Computed values

Calculations on the (11-20) surface of Ba2AuO2I (space group R-3m) (4.3 Å film) with hybrid DFT (HSE06) yield an ionization potential of 4.43 eV. With SCAN+rVV10, we obtain for Ag substituting for Sr in tetragonal SrHfO3 (space group I4/mcm) (1 in 6) (remark: doubtful: it includes the strain energy of another functional's geometry) a substitutional energy of 8.16 eV.